HSE06 run on NdHoGeCl2 [P3m1] (remark: 4f levels left out) finished: calculated least direct gap = 0.85 eV
r2SCAN+rVV10 run on C12H15ClN4O7 [P-1] finished: mean Bader basin volume (C) = 7.7 Å³, mean Bader basin volume (H) = 3.2 Å³, mean Bader basin volume (O) = 18.0 Å³, mean Bader basin volume (N) = 14.8 Å³, mean Bader basin volume (Cl) = 26.7 Å³
r²SCAN run on Rh2La3Ge4 [C2/m] finished: unscreened plasma energy of free electrons = 2.75 eV, least unscreened plasma energy over polarisations = 2.07 eV, lowest plasmon = 14.38 eV, sunlight absorbed by an opaque piece = 48 %, daylight through a 10 nm film = 30 %, width of hyperbolic range = 0.00 eV
r²SCAN run on Hf3TaC4 [Cmmm] (remark: metallic, and in good metals electrons carry most of the heat) finished: electronic thermal conductivity by Wiedemann Franz at 300 K = 53 W/(m K), bulk over shear modulus = 1.25, longitudinal sound speed = 6.52 km/s, transverse sound speed = 4.05 km/s, mean sound speed = 4.47 km/s, Debye temperature = 579 K, minimum lattice thermal conductivity = 1.5 W/(m K)
r²SCAN run on Pt2Ni9Sb [P4/mmm] finished: nearest neighbours (Ni–Pt) = 2.54 Å, nearest neighbours (Ni–Ni) = 2.55 Å, nearest neighbours (Ni–Sb) = 2.59 Å
r2SCAN+rVV10 run on Ba3N2 (tribarium dinitride) [P-3m1] finished: magnetic moment = 0.02 μB/atom
HSE06 run on VScCsBr6 [P312] finished: calculated least direct gap = 3.29 eV
r2SCAN+U run on UPbTl2Br8 [P-1] finished: electron mass (at 8° from b) = 24 m_e
r²SCAN run on CaNi2Ga3 [Cmcm] finished: mean Bader charge (Ca) = 1.37 e, mean Bader charge (Ni) = -0.50 e, mean Bader charge (Ga) = -0.12 e
r²SCAN run on SnZnCo [Cmcm] finished: nearest neighbours (Co–Zn) = 2.47 Å, nearest neighbours (Co–Sn) = 2.66 Å
r²SCAN run on AlGa2Zn5 [Pbam] finished: nearest neighbours (Zn–Ga) = 2.76 Å, nearest neighbours (Zn–Zn) = 2.76 Å, nearest neighbours (Ga–Al) = 2.79 Å
r2SCAN+rVV10 shifted to the HSE06 gap run on K2SeS2 [Cmc21] finished: calculated onset above band gap = 0.06 eV, onset of direct absorption at 10 per μm = 2.87 eV, direct absorption at 589 nm = 1.7 per μm, efficiency of an ideal solar cell 0.5 μm thick by direct absorption = 20.6 %
r²SCAN run on VLiTe2 [C2/m] finished: mean Bader charge (Li) = 0.89 e, mean Bader charge (V) = 1.18 e, mean Bader charge (Te) = -1.04 e
r2SCAN + SOC run on CrCs3F7 [Pbam] finished: spin magnetisation = 0.11 T
r²SCAN run on YbNi2B2C (ytterbium nickel borocarbide) [I4/mmm] finished: quadrupole coupling size (B) = 1.31 MHz, highest NQR line (B) = 0.654 MHz, field gradient Vzz (C) = -1.75 ×10²¹ V/m², field gradient's asymmetry (C) = 0.00
r²SCAN run on Ta3TiB8 [P6/mmm] finished: mean Bader basin volume (Ti) = 8.3 Å³, mean Bader basin volume (Ta) = 11.3 Å³, mean Bader basin volume (B) = 8.2 Å³
r²SCAN run on LaPt3AuB [P6/mmm] finished: colour CIELAB (L*) = 77, colour CIELAB (a*) = 1, colour CIELAB (b*) = 2, colour CIELAB (C*) = 3
r2SCAN+rVV10 run on C10H12FeN6O2PdS4 [P-1] finished: nearest neighbours (O–H) = 1.00 Å, nearest neighbours (C–H) = 1.08 Å, nearest neighbours (C–N) = 1.17 Å, nearest neighbours (C–S) = 1.64 Å, nearest neighbours (Fe–N) = 2.06 Å, nearest neighbours (Pd–S) = 2.34 Å
r²SCAN run on Zn7CuSr2 [P-4m2] finished: plasma frequency = 5.31 eV, rms Fermi velocity = 6.66 ×10⁵ m/s, resistivity times mean free path = 12.5 ×10⁻¹⁶ Ω m², lowest plasma frequency = 4.62 eV, highest plasma frequency = 5.62 eV, resistivity times mean free path along best axis = 10.7 ×10⁻¹⁶ Ω m²
r²SCAN run on MnSi2 [P4/mmm] finished: calculated band gap = 0.00 eV
r²SCAN run on Y3RuIr2In2Sn [Amm2] finished: resistivity times mean free path along worst axis = 31.6 ×10⁻¹⁶ Ω m²
r²SCAN run on CsTlHg2F8 [P2/m] finished: calculated least direct gap with spin-orbit coupling = 2.92 eV
r²SCAN run on GaAg2KF6 [P21/c] finished: mean Bader basin volume (K) = 18.2 Å³, mean Bader basin volume (Ag) = 20.0 Å³, mean Bader basin volume (Ga) = 6.5 Å³, mean Bader basin volume (F) = 13.6 Å³
r2SCAN+rVV10 run on PuTlS2 [P63/mmc] finished: electron effective mass = 3.60 m_e
r2SCAN+rVV10 run on C12H15CuN3O5 [P-1] finished: electron mass (at 18° from [1−10]) = 19 m_e
r2SCAN+U run on MoSrF7 [P21] finished: electron effective mass = 47.00 m_e
r2SCAN+rVV10 run on Y10SiSb5 [Pmc21] finished: formation energy = -1.07 eV/atom
r²SCAN run on Co6MgP4 [P-6m2] finished: interband ε2 (0.5 eV) = 32, interband ε2 (0.75 eV) = 29, interband ε2 (1 eV) = 32, interband ε2 (1.25 eV) = 30, interband ε2 (1.5 eV) = 23, interband ε2 (2 eV) = 21
r2SCAN + SOC run on Li2GaAlO4 [Pmn21] finished: valence spin splitting = 0.00 meV, conduction spin splitting = 0.00 meV
r²SCAN run on Sr2PbF6 [Immm] finished: formation energy = -3.68 eV/atom
r²SCAN run on Sn6Ag6Ba [Immm] finished: width of hyperbolic range = 0.00 eV, mean interband ε2 from 800 to 2500 nm = 52
r2SCAN+rVV10 run on Ti3Te4 [P63/m] finished: resistivity times mean free path along worst axis = 119 ×10⁻¹⁶ Ω m², spin polarisation of current = -7 %